LDA (VWN) run on MnFeNi₆ (P4/mmm, #123) finished: calculated band gap = 0.0 eV
MACE-MPA-0 (machine-learned potential) run on InGa₂N₃ (P3m1, #156), Mg_Ga defect (site 2 of 4), on 1 of 12 sublattice sites finished: substitutional energy = -0.3 eV